Simulation summary

r²SCAN run on Nb1 S6 Sn2, neutral Nb vacancy (V_Nb) in a sheet, 36 atoms per supercell finished: thickness between the outermost atoms = 3.021 Å, average nearest-neighbor outward relaxation at the defect site = 0.240 Å, largest displacement magnitude among host-lattice atoms = 0.249 Å
r²SCAN run on Hf1 S3 Se3 Sn2, neutral Sn antisite on the Se site (Sn_Se) (next to 2 Hf and 1 Sn) in a sheet, 27 atoms per supercell finished: thickness between the outermost atoms = 3.995 Å, average nearest-neighbor outward relaxation at the defect site = 0.100 Å, largest displacement magnitude among host-lattice atoms = 0.370 Å
r²SCAN run on Mo2 Nb1 S1 Se5, neutral Nb antisite on the Mo site (Nb_Mo) (next to 6 Se) in a sheet, 27 atoms per supercell finished: thickness between the outermost atoms = 3.433 Å, average nearest-neighbor outward relaxation at the defect site = 0.045 Å, largest displacement magnitude among host-lattice atoms = 0.084 Å
GGA-PBEsol run on Cl1 Cs2 H1 O1, (010) surface slab, around 9 Å in thickness, indices relative to the ordered structure's axes, outermost Cs exchanged for Rb finished: thickness between the outermost atoms = 8.787 Å, separation between a replacement atom and the closest atom in the rest of the thin film = 2.822 Å